Simulation summary

With AM05, we obtain for neutral antisite Au on the Ag sublattice (next to 9 Ag and 3 Au) in Au₂Ag₂In [R3m] (35-atom cell) a density of states within about 0.4 eV of the Fermi energy of 0.317 states/eV per atom.
Calculations on Nb₈Sn₃AuC₄ [Imm2] with HSE06 yield a density of states within about 0.4 eV of the Fermi energy of 0.388 states/eV per atom.